formula	space group	functional	remark	result
Co3GaPr3	Cmcm, no. 63	r2SCAN	-	states at the Fermi level per eV per atom of its element (Pr 5d) 0.63; states at the Fermi level per eV per atom of its element (Co 3d) 0.55; states at the Fermi level per eV per atom of its element (Ga 4s) 0.039; states at the Fermi level per eV per atom of its element (Ga 4p) 0.52
FrNaPo	P4/nmm, no. 129	r2SCAN shifted to the HSE06 gap + SOC	-	refractive index at 589 nm (across c) 2.51; refractive index at 589 nm (along c) 2.55
As2Co2O8Sr	R-3, no. 148	r2SCAN+U	-	magnetisation 0.44 T
CsPm(SeO4)2	P-3	HSE06	4f levels left out	theoretical band gap 6.2 eV
SrCa2MgAu4	R-3m	r2SCAN	-	wavelength (dip in reflectance) 480 nm; reflectance (dip in reflectance) 53 %
Au2CuZn2Zr	P-3m1, no. 164	r2SCAN	-	unscreened plasma energy of free electrons 4.78 eV; least unscreened plasma energy over polarisations 4.40 eV; lowest plasmon 12.60 eV; plasmonic quality −ε1/ε2 at 633 nm 0.36; sunlight absorbed by an opaque piece 37 %; daylight through a 10 nm film 31 %
Fe6Ge6Ho	Cmcm, no. 63	r2SCAN	-	net moment without 4f moments 0.00 μB per formula unit
Co7Rh	P-6m2, no. 187	r2SCAN	-	absorption of a small sphere in water (400 to 700 nm) 9.4 μm²/μm³; absorption of a small sphere in water (700 to 1350 nm) 3.4 μm²/μm³
AgCa3S8Y3	R-3m, no. 166	r2SCAN	-	field gradient Vzz (Ag) 1.68 ×10²¹ V/m²; field gradient's asymmetry (Ag) 0.00; field gradient Vzz (Ca) 1.20 ×10²¹ V/m²; field gradient's asymmetry (Ca) 0.14; quadrupole coupling size (Ca) 1.18 MHz; highest NQR line (Ca) 0.252 MHz
Al6CuNi5	Cmmm, no. 65	r2SCAN	-	permittivity at 633 nm (ε1) 3.7; permittivity at 633 nm (ε2) 6.9
KLuSe2	R-3m	r2SCAN + SOC	-	valence spin splitting 0.00 meV; valence spin splitting coefficient α 0.00 eV Å; conduction spin splitting 0.00 meV; conduction spin splitting coefficient α 0.00 eV Å
Ni5Zn	C2/m, no. 12	r2SCAN	-	resistivity times mean free path along worst axis 11.0 ×10⁻¹⁶ Ω m²; spin polarisation of current 54 %
Br6Cs2CuFe	I4/mmm, no. 139	r2SCAN+U+rVV10 shifted to the HSE06 gap	-	refractive index at 589 nm (across c) 2.21; refractive index at 589 nm (along c) 0.95
K2PbBr4	Cmmm	r2SCAN+rVV10	-	energy above hull 29 meV/atom; cohesive energy 3.12 eV/atom; density 3.68 g/cm³; formation energy with spin-orbit coupling -1.525 eV/atom
AlKP2S6	Fdd2, no. 43	r2SCAN + SOC	-	valence spin splitting 4 meV; conduction spin splitting 0.00 meV
Cr2Fe3O24P6Ti	P1, no. 1	r2SCAN+U	-	elastic constant (C45) -4.7 GPa; elastic constant (C46) 0.6 GPa; elastic constant (C56) 7.0 GPa